Simulation summary

At the r2SCAN+rVV10 level, hexagonal MnH3AsO6 (space group P63) shows a formation energy from the elements of -1.39 eV/atom.
At the r2SCAN level, orthorhombic NaCdF3 (space group Pnma) shows a formation energy from the elements of -2.65 eV/atom.
At the rev-vdW-DF2 level, hexagonal PdTe shows a formation energy from the elements of -0.34 eV/atom. Experimentally, PdTe (P63/mmc) has a formation enthalpy of -9 kcal/mol (298 K).
According to r2SCAN+rVV10, tetragonal La4H9 (space group P4/mmm) has a formation energy from the elements of -0.74 eV/atom.
According to r2SCAN+rVV10, monoclinic Cd(NO3)Cl (space group P21) has a formation energy from the elements of -0.79 eV/atom.
At the r2SCAN level, cubic HoIn (space group Pm-3m) shows a formation energy from the elements of -0.58 eV/atom.
At the r2SCAN level, tetragonal FeNiSn4 (space group I422) shows a formation energy from the elements of 0.08 eV/atom.
At the r2SCAN level, orthorhombic CaNiAl2 (space group Cmcm) shows a formation energy from the elements of -0.50 eV/atom.
At the r2SCAN+rVV10 level, orthorhombic RbBrCl2 (space group Pnma) shows a formation energy from the elements of -1.29 eV/atom. Measurements on RbBrCl2 (phase not stated) find a formation enthalpy of -116.2 kcal/mol (298 K).
At the r2SCAN level, tetragonal Co3Cu2Be2Al2 (space group I4mm) shows a formation energy from the elements of -0.27 eV/atom.
At the HSE06+D3 level, PbHg2SeS2 (space group P1) shows a formation energy from the elements of -0.34 eV/atom.
According to r2SCAN, MgCdO2 (space group Pna21) has a formation energy from the elements of -2.02 eV/atom.
According to HSE06, monoclinic K2Pd(CN)4 (space group P21/c) has a formation energy from the elements of -0.14 eV/atom.
According to r2SCAN+rVV10, K2PbS2 (space group P-3m1) has a formation energy from the elements of -0.94 eV/atom.
At the r2SCAN level, monoclinic Ti3Ni16Ru4P6 (space group C2) shows a formation energy from the elements of -0.55 eV/atom.
According to r2SCAN+rVV10, orthorhombic CsKTe3 (space group Imm2) has a formation energy from the elements of -0.87 eV/atom.
According to r2SCAN+rVV10, tetragonal Cs5AcTe8 (space group I-4) has a formation energy from the elements of -1.10 eV/atom.
At the r2SCAN+rVV10 level, LiLa2O2(PO4) (space group P2/c) shows a formation energy from the elements of -3.25 eV/atom.
At the r2SCAN level, hexagonal MoMnGaC (space group P63mc) shows a formation energy from the elements of -0.14 eV/atom.
At the r2SCAN level, hexagonal YCdPb (space group P-62m) shows a formation energy from the elements of -0.39 eV/atom.
According to r2SCAN, Sc6Rh30Ge19 (space group Pm) has a formation energy from the elements of -0.67 eV/atom.
At the r2SCAN level, trigonal KZn2ScTe4 (space group P-3m1) shows a formation energy from the elements of -0.99 eV/atom.
At the r2SCAN level, orthorhombic BaZn2 (space group Imma) shows a formation energy from the elements of -0.20 eV/atom.
At the r2SCAN+D4 level, Li4SeBr2 (space group R3m) shows a formation energy from the elements of -1.56 eV/atom.